r2SCAN+rVV10 run on SnS3 in #11 finished: modulus of rigidity (G) = 10 GPa, E-modulus = 25 GPa